First-principles data

Within r2SCAN, an O atom (bonded to 2 Ga and 1 Zn; 2.64 Å from the defect) at an O vacancy holding two H (charge 0; as two H on metals; the missing O was bonded to 3 Ga; nearest metals Ga at 1.8 Å, Ga at 2.1 Å, Ga at 2.2 Å, Zn at 3.4 Å and Ga at 3.5 Å) in amorphous gallium zinc oxide with an atomic Ga:Zn ratio of 2:1 (remark: such values missed their lab check; a learned potential made the glass) is found to have a ¹⁷O quadrupolar coupling constant C_Q of -5.22 MHz and an EFG asymmetry parameter η of 0.79. Within HSE06 on r²SCAN geometries, an O atom (bonded to 1 In, 2 Ga and 1 Zn; 3.94 Å from the defect) at an O vacancy holding one H (charge -1; as H on metal; the missing O was bonded to 1 In, 2 Ga and 1 Zn; nearest metals Zn at 2.1 Å, In at 2.2 Å, Ga at 2.2 Å, Ga at 2.8 Å and Zn at 3.1 Å) in amorphous In-Ga-Zn oxide (In:Ga:Zn = 1:4:1) (remark: such values missed their lab check; a learned potential made the glass; it may ionize in a larger cell; metals trap two of the electrons, and in HSE06 such forms are almost never as stable as charge +1; the sign means little, as η is near 1) is found to have a ¹⁷O quadrupolar coupling constant C_Q of 1.55 MHz.